DFT results

Formula  Symmetry  System  Functional  DOS within ~0.4 eV of EF [states/eV per atom]
TaMoS3Te  Pm  As substituting for S (site 1 of 6), 1 in 12  vdW-DF3-opt2  0.542
B6ScV2  P6/mmm, hexagonal  Nb atom occupying a vanadium lattice site (Nb_V), 1-in-12 replacement  r²SCAN  0.308